DFT results

Task: estimate the HSE06 hybrid DFT result for CaLuS2 (space group P63/mmc).
Answer: density of states within about 0.2 eV of the Fermi energy 0.325 states/eV per atom